Calculated properties

the gas-phase dissociative electron attachment e⁻ + IrCp(NMe3) → Ir(NMe3)⁻ (as loosely held pieces) + Cp was studied in B2GP-PLYP-D3(BJ)//ωB97X-D3(BJ) (remark: not checked against measurements), where its 0 K thermochemical threshold energy equals 3.19 eV.

Within PBE0-D3(BJ)//ωB97X-D3(BJ), the gas-phase ion-pair formation e⁻ + SnMe3(NH2) → SnMe3⁺ + NH2⁻ + e⁻ (remark: not checked against measurements) is found to have a 0 K thermochemical threshold energy of 8.94 eV.

Within optB88-vdW//rev-vdW-DF2, the reaction Mo(CH2CHCH2)Cp(CO)2* → Mo(CH2CHCH)Cp(CO)2* + H* on Mo(110) precovered with 11.4 H per nm² (1.75 nm² cell) (remark: the same calculation in rev-vdW-DF2 missed its lab check on clean surfaces' barriers) is found to have a transition-state energy relative to the gas-phase reactant of -2.62 eV and a transition-state energy relative to that on the clean surface, both referenced to the gas phase of 1.48 eV.

Within PBEsol ΔSCF on r2SCAN+rVV10 geometries, a surface W atom (bonded to H and 10 W; level with the adsorbate-free surface's top heavy atom; one of 2 alike) beside the adsorbed product of the step EtSH → SEt* + H* (EtSH dissociates at a bond to H) on bare W(110) (coverage 0.88 per nm²) (remark: its lab check passed, but had no case like this; the product may have lower forms) is found to have a W 4f7/2 binding energy (referenced to the Fermi level, calibrated to one measured line) of 31.20 eV and a ΔBE(W 4f7/2) vs. the substrate peak of -0.20 eV.

An N atom (bonded to C and N, and to Ru of the surface) of intact adsorbed 1,2,4-triazole on Ru(0001) surface with a 1/4 ML p(2×2) oxygen adlayer in hcp hollow sites (coverage 0.99 per nm²) was studied in r2SCAN+rVV10, where its N–C bond length equals 1.34 Å, its bonded N–N distance equals 1.35 Å, its length of the N-Ru bond to the substrate equals 2.14 Å and its Δz above the uppermost heavy atom of the adsorbate-free surface equals 1.0 Å.

Within r2SCAN+rVV10, W on Mo's site beside an adatom of H in free-standing monolayer 2H-MoSe2 (remark: the same atoms are lower as another defect; not checked against measurements) is found to have a formation energy when neutral (from bcc W, H2 gas and bcc Mo) of 2.14 eV.

a single gas-phase pair of neutral P atoms (lowest electronic state found, head-on collision, by centre-of-mass energy) was studied in scalar-relativistic r2SCAN (remark: not checked against measurements), where its internuclear separation at closest approach for E = 1000 eV equals 0.4169 Å and its internuclear separation at closest approach for E = 3000 eV equals 0.2512 Å.

Within HSE06 on r2SCAN geometries, a Zn atom (bonded to 4 O; 3.84 Å from the defect) (the lower in coupling of 2 such) at an O vacancy holding one H (charge -1; as H on metal; the missing O was bonded to 2 Ga and 1 Zn; nearest metals Ga at 1.8 Å, Zn at 2.0 Å, Ga at 2.4 Å, Zn at 2.5 Å and Zn at 3.1 Å) in amorphous In-Ga-Zn-O (In:Ga:Zn = 1:3:6) (remark: such values missed their lab check; a learned potential made the glass; it may ionize in a larger cell; metals trap two of the electrons, and in HSE06 such forms are almost never as stable as charge +1) is found to have a ⁶⁷Zn quadrupolar coupling constant C_Q of -18.0 MHz.

Within r2SCAN+rVV10 on rev-vdW-DF2 geometries, an ordered monolayer of the alkyne C6H10 (Si-H* + R-C≡CH → Si-CH=CHR*, R = butyl) on H–Si(111) (one H on each surface Si) (3.13 molecules per nm², 2 per cell) (remark: this kind of calculation missed its lab check; such changes were mostly too negative) is found to have a work function change upon coating (vacuum level shift, no band bending) of -0.84 eV.

Within HSE06 on r2SCAN geometries, an In atom (bonded to 5 O; 3.93 Å from the defect) at an O vacancy holding one H (charge -1; as H on metal; the missing O was bonded to 3 In and 1 Ga; nearest metals Ga at 1.3 Å, In at 1.7 Å, In at 2.6 Å, In at 2.6 Å and In at 3.7 Å) in amorphous In-Ga oxide (In:Ga = 3:1) (remark: such values missed their lab check, which had only other elements; a learned potential made the glass; metals trap two of the electrons, and in HSE06 such forms are almost never as stable as charge +1) is found to have a C_Q (e²qQ/h) of ¹¹⁵In of -160 MHz.

Within harmonic transition-state theory on RPBE//rev-vdW-DF2, the reaction cyclo[C(CHCH)CHCHCHCH]* → cyclo[C(CHC)CHCHCHCH]* + H* on Co(0001) is found to have a log10 of the forward rate constant in s⁻¹ at 200 °C of 8.2, a log10 of the forward rate constant in s⁻¹ at 300 °C of 9.1, a log10 of the forward rate constant in s⁻¹ at 400 °C of 9.7 and a common logarithm of the rate constant of the back reaction in s⁻¹ per site, at 300 °C and unit coverages of 8.7.

the Al(CH3CH(CH2)CH3)2F adsorbate on the (110) face of RhAl terminated by aluminum and rhodium was studied in optB88-vdW//rev-vdW-DF2 (remark: the same calculation in rev-vdW-DF2 missed its lab check), where its binding energy to the surface (negative if bound) equals -2.23 eV and its formation energy w.r.t. Al(s) + CH4(g) + HF(g) + H2(g) equals 1.30 eV.

Within PBEsol, Gd-doped wurtzite GaN with Gd on 8.33% of cation sites ((0001) film at +2% biaxial strain, one quasi-random Ga44Gd4N48 cell, single domain) (remark: not checked against measurements) is found to have an e33 of 1.34 C/m2, an e31 of -0.32 C/m2, an e15 of -0.18 C/m2 and an e31,f of -0.75 C/m2.

the gas-phase dissociative ionization e⁻ + PtCl2(CO) → PtCl2⁺ + CO + 2 e⁻ was studied in ωB97M-V//ωB97X-D3(BJ) (remark: not checked against measurements), where its 0 K thermochemical threshold energy equals 12.05 eV.

an isolated pair of neutral F and Au atoms (lowest electronic state found, classical scattering by the repulsive part of the potential, by centre-of-mass energy) was studied in scalar-relativistic PBE0 (remark: not checked against measurements), where its transport cross-section σ_tr at E = 100 eV equals 3.20 Å², its transport cross-section σ_tr at E = 300 eV equals 1.98 Å², its transport cross-section σ_tr at E = 1000 eV equals 1.04 Å² and its transport cross-section σ_tr at E = 3000 eV equals 0.510 Å².

the gas-phase reaction MoOCl4 + NH3 → MoOCl3(NH2) + HCl was studied in transition-state theory on r2SCAN-D4//ωB97M-V (remark: not checked against measurements; the barrier from the reactants' complex may be much higher), where its log10 of the reaction frequency per molecule (s⁻¹) in 100 Pa of co-reactant at 200 °C equals -3.7, its log10 of the reaction frequency per molecule (s⁻¹) in 100 Pa of co-reactant at 300 °C equals -2.7 and its log10 of the reaction frequency per molecule (s⁻¹) in 100 Pa of co-reactant at 400 °C equals -1.9.

tetragonal (P42/nmc) HfO2 doped with 50 at.% Zr (cation basis) (stress-free, one quasi-random Hf16Zr16O64 cell) was studied in LDA (remark: the same calculation in r2SCAN+rVV10 missed its lab check), where its ΔE relative to the polar Pca2_1 phase equals 39.1 meV per formula unit.

A Cl atom (bonded to Si; one of 2 alike) of intact adsorbed SiCl2 on clean Cu(111) (coverage 1.14 per nm²) was studied in r2SCAN on r2SCAN+rVV10 geometries (remark: at best metastable, as a reacted form is lower), where its ground-state Bader charge of Cl equals -0.74 e, its Q_Bader of Cl (final state, incl. core-hole charge) equals -0.08 e and its adsorbate's uptake of Bader electrons in response to core ionisation (overstates the charge transfer) equals 0.76.

An O atom (bonded to 2 In and 1 Ga; 2.80 Å from the defect) at an O vacancy (charge +2; the missing O was bonded to 1 In, 1 Ga and 1 Zn; nearest metals Zn at 2.2 Å, Ga at 2.5 Å, In at 2.7 Å, Ga at 3.2 Å and In at 3.4 Å) in melt-quenched amorphous InGaZnO4 (quench rate 3 K/ps) was studied in LAK on r2SCAN geometries (remark: such values missed their lab check; a learned potential made the glass), where its electric quadrupole coupling constant C_Q of the O-17 nucleus equals 3.75 MHz.

A Zn atom (bonded to 4 O at 1.94 to 2.10 Å) in amorphous In-Ga-Zn oxide (In:Ga:Zn = 5:1:3) (defect-free, quenched sample 2) was studied in HSE06 on r2SCAN geometries (remark: such values missed their lab check; a learned potential made the glass), where its ⁶⁷Zn quadrupolar coupling constant C_Q equals 14.8 MHz.

Within PBE0-D3(BJ), the gas-phase reaction HfI3 → HfI2 + I is found to have a Hf-L bond length in the reactant (L = leaving ligand, bound through I) of 2.666 Å, a total Wiberg-Mayer bond index to the leaving ligand of 1.15, a relaxed force constant of the bond that breaks of 173 N/m, a total Bader charge of the departing ligand in the reactant complex of -0.56 e and an electronic bond dissociation energy without fragment relaxation of 416 kJ mol⁻¹.

Within scalar-relativistic Hartree-Fock, an isolated Na⁰–Nb⁰ atom pair (lowest electronic state found, relative to the separate atoms) (remark: not checked against measurements) is found to have an E_int at R = 1.8 Å of 4.965 eV, an E_int at R = 2 Å of 2.958 eV, an E_int at R = 2.2 Å of 1.685 eV, an E_int at R = 2.4 Å of 0.882 eV and an E_int at R = 2.6 Å of 0.408 eV.

Within RPBE-D3//r2SCAN+rVV10, Hf(NEtMe)4 adsorbed on α-cristobalite SiO2(101) with 4.9 single silanols per nm² (coverage 0.61 per nm², intact) (remark: the same calculation in r2SCAN+rVV10 missed its lab check; at best metastable, as a reacted form is lower in r2SCAN+rVV10) is found to have a ΔE_ads (negative means binding) of -1.01 eV.

Within RPBE//rev-vdW-DF2, the reaction cyclo[CH(CH2CH3)CH2CH2CH2CH2]* → cyclo[C(CH2CH3)CH2CH2CH2CH2]* + H* on Ni(111) (remark: not checked against measurements) is found to have an energy change of the surface reaction, each species adsorbed on its own of 0.88 eV.

Within r2SCAN, a Ga atom (bonded to 5 O; to 4 O without the defect; 2.78 Å from the defect) at an O vacancy (charge +2; the missing O was bonded to 1 In, 1 Ga and 1 Zn; nearest metals Zn at 2.4 Å, In at 2.5 Å, Ga at 2.8 Å, Zn at 3.1 Å and Zn at 3.3 Å) in amorphous In-Ga-Zn-O (In:Ga:Zn = 1:3:2) (remark: not checked against measurements; a learned potential made the glass; without the cell's charged background, about 0.2 eV higher per unit of positive charge; with the core hole its sign may differ) is found to have an initial-state chemical shift of the Ga 1s binding energy from its mean in the defect-free film of 0.50 eV and a defect-induced initial-state shift in the Ga 1s binding energy of the same atom of 0.31 eV.

Within PW6B95-D3(BJ)//ωB97X-D3(BJ), the reactant complex of the gas-phase ligand exchange Ru(EtCp)2 + AlCl3 → Ru(EtCp)Cl + Al(EtCp)Cl2 (singlet) (remark: not checked against measurements) is found to have a H − H(separated reactants) at 298 K of -76.1 kJ mol⁻¹.

Within ωB97M-V//ωB97X-D3(BJ), the gas-phase dissociative ionization e⁻ + RuCpMe(CO) → RuCp(CO) + CH3⁺ + 2 e⁻ (remark: not checked against measurements) is found to have a 0 K thermochemical threshold energy of 12.23 eV.

gaseous TeEtF (name: ethylfluorotellurium) was studied in ωB97M-V//ωB97X-D3(BJ) (remark: not checked against measurements), where its first vertical ionization energy equals 8.39 eV, its adiabatic ionization energy equals 8.33 eV, its EA_v equals 0.20 eV, its EA_adiab equals 0.97 eV and its first VDE of the corresponding monoanion equals 1.87 eV.

An O atom (bonded to 2 In, 1 Ga and 1 Zn; 2.85 Å from the defect) at an O vacancy holding one H (charge +1; as H on metal; the missing O was bonded to 2 Ga and 1 Zn; nearest metals Ga at 1.8 Å, Zn at 2.1 Å, Ga at 2.3 Å, Zn at 2.9 Å and In at 3.2 Å) in amorphous In-Ga-Zn oxide (In:Ga:Zn = 2:1:2) was studied in r2SCAN (remark: not checked against measurements; a learned potential made the glass; without the cell's charged background, about 0.2 eV higher per unit of positive charge; with the core hole its sign may differ), where its initial-state chemical shift of the O 1s binding energy from its mean in the defect-free film equals -0.10 eV and its defect-induced initial-state shift in the O 1s binding energy of the same atom equals -0.11 eV.

perovskite BaTiO3 with 6 Zr for Ti in 8 formula units (one quasi-random cell, stress-free, space group P4mm, pseudocubic axes a ≤ b ≤ c) was studied in PBEsol on r2SCAN+rVV10 geometries (remark: not checked against measurements; its symmetry isn't settled), where its mean Ba Born charge Z* parallel to a equals 2.74 e, its mean Born effective charge Z*_bb of Ba equals 2.74 e, its average dynamical effective charge of barium in the c direction equals 2.78 e, its mean Zr Born charge Z* parallel to a equals 6.31 e, its mean Born effective charge Z*_bb of Zr equals 6.31 e and its average dynamical effective charge of zirconium in the c direction equals 6.11 e.

Tetrakis(dimethylamido)hafnium adsorbed on a full inhibitor layer of butylphosphonic acid (bound by BuPO3H2 + OH* → PC4H10O3* + H2O; 5.6 per nm²) on Cu2O(100) with bridging OH at an areal density of 5.6/nm², standing in for copper's native oxide (1.43 nm² cell) was studied in optB88-vdW//r2SCAN+rVV10 (remark: not checked against measurements), where its molecular adsorption energy (negative if bound) equals -0.75 eV.

A surface Rh atom (bonded to 9 Rh, and to Cl of the adsorbate; level with the adsorbate-free surface's top heavy atom; one of 6 alike) beside reacted SOCl2 (split into OS (on Rh) and 2 × Cl (on Rh)) on clean Rh(111) (coverage 1.01 per nm²) was studied in PBEsol ΔSCF on r2SCAN+rVV10 geometries (remark: other products may be lower), where its Rh 3d5/2 binding energy (referenced to the Fermi level, calibrated to one measured line) equals 306.86 eV and its ΔBE(Rh 3d5/2) vs. the substrate peak equals -0.36 eV.